Calculated properties

| crystal | symmetry | case | method | remark | result |
|---|---|---|---|---|---|
| trigonal S2 Se2 Te2 W3 | #156 | under biaxial strain of -2% in the (0001) plane | HSE12s | doubtful: the gap is so narrow that the bands may be crossed or inverted | theoretical band gap 0.1 eV |
| TaNbAs2 | Imm2 | -1.2% biaxial strain in the (001) plane | vdW-DF2 | without LO-TO splitting | highest zone-center phonon frequency 240 cm-1 |